DFT results

A substitutional Ta impurity at the U site in B4MoU (Cmmm, #65) (1-in-4 replacement) was studied in LDA, where its electronic DOS in a window of about ±0.4 eV centered on the Fermi energy equals 0.668 states/eV per atom and its largest atomic spin magnetic moment equals 0.000 Bohr magnetons.
A neutral native La interstitial in La6O12Zr (R-3, #148) (supercell size: 38 atoms) was studied in LDA, where its electronic DOS in a window of about ±0.4 eV centered on the Fermi energy equals 0.705 states/eV per atom.
Within optB86b-vdW, Co3GeY2 (P63/mmc, #194) is found to have an electronic DOS in a window of about ±0.4 eV centered on the Fermi energy of 1.184 states/eV per atom.
A neutral vacancy on the B sublattice in B3Pd7 (P63mc, #186) (supercell size: 40 atoms) was studied in HSE, where its electronic DOS in a window of about ±0.4 eV centered on the Fermi energy equals 0.271 states/eV per atom.